First-principles data

With DFT (r2SCAN), we obtain for Lu7Pt16Cu8Be [Cm] a bulk modulus of 152 GPa. Calculations on ordered Mg0.5Zn0.5F2 [Cmcm] with DFT (r2SCAN) yield a crystallographic density D_x of 3.60 g/cm³, an energy above the lowest-energy combination of other phases of 122 meV atom⁻¹ and a cohesive energy of 4.21 eV per atom. Calculations on KNb2O5 [C2/m] with DFT (r2SCAN) yield an E_form of -2.72 eV per atom. With the study of a defect (r2SCAN+rVV10, against HSE06's band edges, with one trapped carrier's self-interaction removed), we obtain for a magnesium substitutional on aluminum (Mg_Al) in Al3AsP2 [Cmc21] a defect formation enthalpy at mid-gap E_F under the growth conditions most favourable to the defect of 0.45 eV. With r2SCAN+rVV10, we obtain for Rb3Zr2I7 [C2/c] an average surface energy γ_avg of the Wulff particle of 0.18 J m-2, a percentage of total facet area from the dominant form in the equilibrium morphology of 52 %, a flatness of the equilibrium crystal habit of 2.47, a crystal elongation from the Wulff construction of 1.05, a Wadell sphericity of the Wulff polyhedron of 0.78 and a formation energy of a 5 nm nanoparticle of -1.274 eV per atom. With hybrid DFT (HSE06), we obtain for ordered MnTe0.0625S0.9375 [I-43m] an E_form of -1.17 eV per atom. With DFT (r2SCAN), we obtain for the SiC53 (110) surface [F-43m] a WF of 4.77 eV. With DFT (r2SCAN), we obtain for La2HfN3 [P-3m1] a specific surface energy of the easiest face in its most favourable termination of 0.77 J m-2 and a WF of the most easily formed facet in its most stable termination of 1.48 eV.